First-principles data

crystal & space group & theory & heat of formation [eV per atom] \\
\hline
magnesium mercury zinc selenide Mg$_{2}$Hg$_{2}$ZnSe$_{5}$ & R3m, #160 & r²SCAN & -0.8 \\
manganese germanide MnGe$_{4}$ & Im$\bar{3}$m, #229 & MACE-MPA-0 (machine-learned potential) & 0.2 \\